When AgCuSrTe2 in I-4m2, tetragonal is calculated with LDA (VWN) (remark: doubtful: it includes the strain energy of another functional's geometry), the SrAg2Te2–SrCu2Te2 mixing energy (I4/mmm endmembers as reference) is 36.31 meV per atom.

We ran revTPSS on Ag3CuSr2Te4 in C222, orthorhombic (remark: doubtful: it includes the strain energy of another functional's geometry) and found that its SrAg2Te2–SrCu2Te2 mixing energy (I4/mmm endmembers as reference) is 16.09 meV per atom.